Simulation summary

## ScCo2ZnGe2 [P-3m1, trigonal]
vdW-DF2 results
density of states within about 0.2 eV of the Fermi level: 0.721 states/eV per atom

## Li2CdIn [F-43m, cubic]
LDA results
density of states within about 0.2 eV of the Fermi level: 0.244 states/eV per atom
mean Fermi velocity: 11.23 10⁵ m/s

## FeCo2Pd [P4mm, tetragonal]
HLE17 results
density of states within about 0.2 eV of the Fermi level: 0.783 states/eV per atom
mean Fermi velocity: 3.704 10⁵ m/s
spin polarisation near the Fermi level: -70.65 %
largest spin moment on one atom: 2.947 μB

## Ti2TaAl3 [Cmmm, orthorhombic]
HISS results
density of states within about 0.2 eV of the Fermi level: 0.446 states/eV per atom

## LaAu2ZnAl2 [P-3m1, trigonal], constrained to the LaAu2ZnGa2 lattice
GGA-PBEsol results
density of states within about 0.2 eV of the Fermi level: 0.536 states/eV per atom
Drude plasma energy (mean over directions): 4.955 eV
Drude plasma energy (in the basal plane): 5.461 eV
Drude plasma energy (along c): 3.744 eV
resistivity times mean free path, ρλ (mean over directions): 12.39 10⁻¹⁶ Ω m²
resistivity times mean free path, ρλ (in the basal plane): 10.75 10⁻¹⁶ Ω m²

## MgSc3O [Pm-3m, cubic], shear strain of +3% between the [110] and [001] directions
r²SCAN results
density of states within about 0.2 eV of the Fermi level: 0.525 states/eV per atom
energy relative to the unstrained cell: 4.080 meV/atom
shear stress: 2.403 GPa

## Heusler MnRh2Sn [Fm-3m]
optB86b-vdW results
density of states within about 0.2 eV of the Fermi level: 0.532 states/eV per atom
mean Fermi velocity: 4.027 10⁵ m/s
spin polarisation near the Fermi level: 1.00 %
largest spin moment on one atom: 3.733 μB

## HfTiNbPd [P4mm, tetragonal]
HSE06 results
density of states within about 0.2 eV of the Fermi level: 0.679 states/eV per atom
mean Fermi velocity: 4.765 10⁵ m/s